DFT results

At the PBE level, Fe7Co (P2/m) (+1.6% biaxial strain in the (100) plane, other dimensions held) shows a magnetic moment of 2.3 μB per atom.
According to r2SCAN, MoO2 (Fm-3m) has a magnetic moment of 0.7 μB per atom.
At the LDA level, V2Pt3SSe9 (P3m1) (strained +2.25% in shear between [0001] and [1-100]) shows a magnetic moment of 0.2 μB per atom.
As measured, PdMnSb (F-43m) has a saturation moment per atom of 1.32 μB (C1b). At the PBE level, half-Heusler PdMnSb shows a magnetic moment of 1.4 μB per atom.
According to PBEsol, AuInFe4Se8 (F-43m) has a magnetic moment of 0.3 μB per atom.
At the PBE level, spinel Co3O4 shows a magnetic moment of 0.0 μB per atom.
According to LDA, Sc5FeN6 (P-3m1) has a magnetic moment of 0.1 μB per atom.
At the HSE06 level, a two-dimensional crystal of AlVTe4 shows a magnetic moment of 0.0 μB per atom.
According to r2SCAN, FeMn2CSn (P4/mmm) (at 8 GPa) has a magnetic moment of 1.6 μB per atom.
At the PBEsol level, PbRuO3 (Pm-3m) shows a magnetic moment of 0.2 μB per atom.
At the PBEsol level, La2FeAlO6 (R-3) (uniaxial [1-100] strain of +2.4%, laterally clamped) (remark: doubtful: the cells may be in different spin or electronic states, so their differences needn't come from the stated change) shows a magnetic moment of 0.5 μB per atom.
According to PBE+U, Ag5CoF8 (R-3m) has a magnetic moment of 0.3 μB per atom.
At the PBE level, TaNbCo4 (F-43m) (-1% [001] uniaxial strain) shows a magnetic moment of 0.1 μB per atom.
According to PBEsol, Fe2Pd (P-3m1) has a magnetic moment of 1.9 μB per atom.
At the PBEsol level, CrFePd2P2 (P-62m) shows a magnetic moment of 0.8 μB per atom.
At the HSE06 level, Na4FeO3 (Cc) (magnetic moments reversed on every other (001) plane) shows a magnetic moment of 0.0 μB per atom.
At the PBE level, CrNbCSi (R3m) (+2% (0001) biaxial strain) shows a magnetic moment of 0.4 μB per atom.
At the PBE0 level, MnTe (R-3m) shows a magnetic moment of 0.0 μB per atom.
At the r²SCAN+rVV10 level, LaVO3 (Pnma) (moments aligned ferromagnetically) shows a magnetic moment of 0.4 μB per atom.
According to PW91, Mo3Fe3Sn2 (R-3m) has a magnetic moment of 0.7 μB per atom.
At the PBEsol level, CoCu3 (R-3m) (-3% (11-20) biaxial strain) shows a magnetic moment of 0.4 μB per atom.
At the PBE level, Cr2MnSb3 (P-3m1) shows a magnetic moment of 1.3 μB per atom.
At the r2SCAN level, K2Ti4Mn2O13 (C2/m) shows a magnetic moment of 0.3 μB per atom.
At the PBEsol level, rutile MnO2 (uniaxial [001] strain of +2%, laterally clamped) shows a magnetic moment of 0.0 μB per atom.
At the r²SCAN+rVV10 level, TaW2ReSe8 (Pmm2) shows a magnetic moment of 0.0 μB per atom.
According to PBE, MnFeNi6 (P4/mmm) (-0.75% biaxial strain in the (001) plane) has a magnetic moment of 1.2 μB per atom.
According to PBEsol, NdFeO3 (Pm-3m) (at 5 GPa) (remark: not the ground state) has a magnetic moment of 1.2 μB per atom.
At the PBEsol level, Li8VO6 (R-3) (ε_biax = +2.25% in the (0001) plane, all other strains zero) shows a magnetic moment of 0.1 μB per atom.
At the r2SCAN level, Y4AgNiO8 (Cmmm) shows a magnetic moment of 0.1 μB per atom.
According to r2SCAN, RbNiP3O9 (P-6c2) has a magnetic moment of 0.0 μB per atom.
At the LDA+U level, Li2Co3F8 (R-3m) (at a pressure of 2 GPa) shows a magnetic moment of 0.7 μB per atom.
According to LDA, ReLi2Cl6 (R-3) (remark: not the ground state) has a magnetic moment of 0.3 μB per atom.